Calculated properties

When CdYAuGa [#216] is calculated with PBEsol (remark: without LO-TO splitting), the highest zone-center phonon frequency is 169 cm-1. We ran r2SCAN on fluorite-type BaBr2 [Fm-3m] (remark: without LO-TO splitting) and found that its highest zone-center phonon frequency is 105 cm-1. We ran HSE06 on Sc₃SeO₂ [#71] (remark: without LO-TO splitting) and found that its highest zone-center phonon frequency is 390 cm-1. We ran PBEsol on beta-BeO (at 5 GPa) (remark: without LO-TO splitting) and found that its highest zone-center phonon frequency is 985 cm-1. When BeO (bromellite, P63mc) at ambient pressure is measured, the highest zone-centre phonon is 1097 cm⁻¹ (Raman). We ran PBEsol on TiZrZn2 [P4/mmm] (remark: without LO-TO splitting) and found that its highest zone-center phonon frequency is 239 cm-1. When Hg₅Se₄Te [#160] is calculated with PET-OMat-S (machine-learned potential) (remark: without LO-TO splitting), the highest zone-center phonon frequency is 160 cm-1. We ran r2SCAN on GaAl₄N₅ [#71] (-3% uniaxial strain parallel to [010]) (remark: without LO-TO splitting) and found that its highest zone-center phonon frequency is 789 cm-1. We ran MACE-MPA-0+D3(BJ) (machine-learned potential) on Cs₂SrMg₂S₄ [#12] ((001) biaxial strain, ε = -1.6%) (remark: without LO-TO splitting) and found that its highest zone-center phonon frequency is 365 cm-1. We ran PBEsol on NbIr [#123] (-0.5% uniaxial strain parallel to [100]) (remark: without LO-TO splitting) and found that its highest zone-center phonon frequency is 211 cm-1. We ran r2SCAN on Cd2PtO4 [Pbam] (on the lattice of Ca2PtO4) (remark: without LO-TO splitting) and found that its highest zone-center phonon frequency is 591 cm-1. When NbO2F [Imma] is calculated with PBEsol (remark: without LO-TO splitting), the highest zone-center phonon frequency is 993 cm-1. When Ba₂MnTeO₆ [#225] ((001) biaxial strain, ε = +0.75%) is calculated with PBEsol (remark: not the ground state; without LO-TO splitting), the highest zone-center phonon frequency is 563 cm-1. When D022 VAl₃ [#139] is calculated with PBEsol (remark: without LO-TO splitting), the highest zone-center phonon frequency is 392 cm-1. We ran r2SCAN+D3(BJ) on C2ClNO [P-1] (remark: without LO-TO splitting) and found that its highest zone-center phonon frequency is 2302 cm-1. We ran r2SCAN on Zr₂TaNbGe₂ [#71] (remark: without LO-TO splitting) and found that its highest zone-center phonon frequency is 271 cm-1. We ran PBEsol on Zn4SSe3 [P3m1] (at 3 GPa) (remark: without LO-TO splitting) and found that its highest zone-center phonon frequency is 331 cm-1. We ran rVV10 on GaSb3Se4Te2 [R3m] (+1.6% biaxial strain in the (0001) plane, other dimensions held) (remark: without LO-TO splitting) and found that its highest zone-center phonon frequency is 178 cm-1. We ran MACE-MPA-0 (machine-learned potential) on K2MnCl4Br2 [I4/mmm] (remark: without LO-TO splitting) and found that its highest zone-center phonon frequency is 324 cm-1. We ran PET-OMAD-S+D3(BJ) (machine-learned potential) on rhombohedral Bi2Se3 [R-3m] (remark: without LO-TO splitting) and found that its highest zone-center phonon frequency is 184 cm-1. In the lab, it shows a highest zone-centre phonon of 180 cm⁻¹ (bulk A1g(2) mode, cooled in He-flow cryostat, Raman scattering). When CdHg₄Se₂Te₃ [#160] is calculated with GAM (remark: without LO-TO splitting), the highest zone-center phonon frequency is 142 cm-1. We ran LDA on In₃Al₂AsSb₄ [#160] (remark: without LO-TO splitting) and found that its highest zone-center phonon frequency is 352 cm-1. When Cs₂RbTlCl₄ [#139] is calculated with r2SCAN (remark: without LO-TO splitting), the highest zone-center phonon frequency is 138 cm-1. When SrAc2S2H4 [I4/mmm] is calculated with SOGGA (remark: without LO-TO splitting), the highest zone-center phonon frequency is 1001 cm-1. We ran LDA on LaSe₂ [#12] (remark: without LO-TO splitting) and found that its highest zone-center phonon frequency is 221 cm-1.